Formula	Case	Functional	Remark	C_Q(⁷¹Ga) [MHz]
amorphous InGaZnO<sub>4</sub>	Ga atom (bonded to 5 O at 1.86 to 2.27 Å), pristine, quenched model 7	r2SCAN with semicore states	such values missed their lab check; a learned potential made the glass	19.4